Calculated properties

Task: estimate the r²SCAN result for a (110)-oriented Co2Pt3 surface (#139) (5.7 Å film) (remark: doubtful: it includes the strain energy of another functional's geometry).
Answer: surface energy 2.17 J/m²

Task: estimate the GGA-PBEsol result for a (010)-oriented RuRh2Pt6 surface (#12) (3.9 Å film).
Answer: work function 5.72 eV

Task: estimate the r²SCAN result for a neutral missing I atom in Y2CI2 (#164) (45-atom cell, from the pure elements) (remark: doubtful: it includes the strain energy of another functional's geometry).
Answer: formation energy 2.47 eV

Q: What does HSE give for Hf2AlGa5 (Cmmm)?
A: The density of states within about 0.4 eV of the Fermi level is 0.229 states/eV per atom.

Q: What does HSE06+D3(BJ) give for a Sb dopant on a Se site (site 1 of 3) in Nb2Mo2S5Se3 (#1) (1 in 6) (remark: doubtful: the cells may differ in a second way, such as a distortion that only some of them made, so their differences needn't come from the stated change)?
A: The density of states within about 0.4 eV of the Fermi level is 0.330 states/eV per atom.

Task: estimate the PBEsol+SOC result for L12 FePd3.
Answer: net magnetic moment 1.08 μB per atom
Experiment gives FePd3 (Pm-3m) a saturation moment per atom of 1.06 μB (Cu3Au type, 300 K).

Task: estimate the r²SCAN result for Sr4Al3Ga3 (#38) (remark: doubtful: two programs disagree under PBEsol).
Answer: energy of mixing from Sr2Ga3 and Sr2Al3 in the Cmcm structure -8.974 meV/atom

Q: What does r2SCAN+SOC give for the (11-20) surface of Ga3BN2P2 (P3m1) (5.0 Å film)?
A: The ionization potential is 5.57 eV.